ωB97M-V//r2SCAN+rVV10 run on W(CO)6/hydroxylated bixbyite In2O3(111), bridging OH density 3.4 nm⁻², coverage 0.56 per nm², intact (remark: not checked against measurements; a bond of the surface opens) finished: E_ads (negative for stable adsorption) = -0.85 eV
PBE0-D3(BJ)/SMD//B3LYP-D4 with no outer waters run on aqueous conversion of [RuO(C2O4)(H2O)3] (octahedral, triplet, ligand bound by 2 carboxyl O) to [Ru(C2O4)(OH)2(H2O)2] (octahedral, singlet, ligand bound by 2 carboxyl O), balanced by liquid water; ligand, in any protonation state: oxalate (remark: not checked against measurements) finished: change in standard Gibbs free energy at 25 °C = 26.8 kJ/mol
PBEsol on HSE06 geometries run on monoclinic HfO2 (P21/c), Nb on Hf's site next to Y on Hf's site, charge +1, spin 1/2, about C1 symmetry, nucleus: O with 3 Hf at 2.03 to 2.16 Å, 2.74 Å from the atom with the most spin finished: a_iso(¹⁷O) = -6.18 MHz, ¹⁷O dipolar hyperfine coupling T (A∥ = a_iso + 2T) = -13.4 MHz, ¹⁷O NQCC = -1.28 MHz, Voronoi spin population of the atom = 0.086 electrons
HSE06 run on H_i near the interfaces of the ZrO2/SiO2/Si(001) stack, 1.6 Å into the amorphous ZrO2 from interface 3, the second interface of SiO2 with ZrO2, bonded to 1 O at charge +1, bonded to 2 Zr at charge -1 (remark: one site in one model; the glass itself may hold the carrier; its depth differs with its charge; this method missed its lab check; includes rebonding) finished: mass-weighted distortion ΔQ (+1/-1) = 8.7 amu^½ Å
r2SCAN on HSE06 geometries run on 4H-SiC (P63mc), Mg on Si's site next to P on Si's site, 4H polytype, charge +1, spin 1, on the quasi-cubic site of Si and the quasi-cubic site of Si, about C1 symmetry, nucleus: C with 3 Si at 1.85 to 1.87 Å and 1 Mg at 2.15 Å, with the most spin finished: Voronoi spin population of the atom = 0.484 electrons
PBEsol at r2SCAN's lattice run on gallium(III) phosphide, H-N pair (H_i–N_P), charge 0, C3v symmetry, local vibrational mode: the 2nd highest of 4, a bend or wag of H across its bond to N, 2-fold degenerate finished: harmonic mode frequency ω (64-site supercell, Brillouin zone sampled at one point) = 912 cm⁻¹
HSE06 run on ordered In0.5Al0.5P (P-4m2), W interstitial defect (remark: a lower state may be missing; this method missed its lab check) finished: lowest stable charge state = 0.00 e
rev-vdW-DF2 run on Ru(PF3) adsorbed on Ru/Si-terminated CsCl-type RuSi(110) precovered with 6.2 P per nm², 0.97 nm² cell finished: net adsorbate charge (Bader partitioning of the electron density) = -0.35 e, work function change upon adsorption, ΔΦ = 0.11 eV, highest-frequency harmonic mode of the adsorbate = 824 cm⁻¹